Simulation summary

| Formula | Symmetry | Case | Method | Remark | Result |
|---|---|---|---|---|---|
| ZrS | No. 129 | W substitutional on Zr, x_W = 12.5% | DFT-LDA | - | DOS near EF (about ±0.4 eV) 0.462 states/eV per atom |
| ScNi2Au | P4/mmm | neutral Au-on-Ni antisite, 32-atom cell | DFT (r2SCAN) | - | avg. 1NN radial relaxation around the defect (+ outward, − inward) 0.054 Å; maximum host-atom displacement Δr_max 0.082 Å |
| CdBaOPo | No. 186 | - | DFT (PBEsol) | - | formation energy per atom -1.4 eV per atom |
| Al6Ag | No. 166 | Pb substitutional on Ag, 1 of 4 replaced | optB88-vdW | - | DOS near EF (about ±0.4 eV) 0.371 states/eV per atom |
| Ca2LaN2 | R-3m | neutral La vacancy, 35-atom cell, from the pure elements | r²SCAN+D4+SOC | doubtful: it includes the strain energy of another functional's geometry | ΔEf 5.0 eV |
| EuLi2GeS4 | No. 121 | (100) slab, thickness t = 16.2 Å | HISS | - | magnetic moment per atom 0.9 μ_B/atom |
| Fe3Ge | No. 225 | (110) slab, thickness t = 6.0 Å | hybrid DFT (HSE06) | doubtful | spin polarization ratio near the Fermi energy -22.00 % |
| LaRh4Sn6 | I-42m | (001) surface, 9.6 Å film | r²SCAN+SOC | doubtful: it includes the strain energy of another functional's geometry | specific surface energy 1.0 J/m^2 |
| RhRuNbSc | No. 216 | (110) slab, thickness t = 13.4 Å | DFT (PBEsol) | doubtful | DOS near EF (about ±0.2 eV) 0.769 states/eV per atom |
| NbZr2Hf2N5 | No. 44 | (010) slab, thickness t = 6.8 Å | DFT (PBEsol) | doubtful | DOS near EF (about ±0.2 eV) 0.376 states/eV per atom |
| Hf5S7Se3 | Cm | - | HISS | doubtful | average electron effective mass 0.58 m0 |
| ZnNiBaAs2 | No. 119 | (100) slab, thickness t = 8.2 Å | DFT (PBEsol) | - | DOS near EF (about ±0.2 eV) 0.518 states/eV per atom |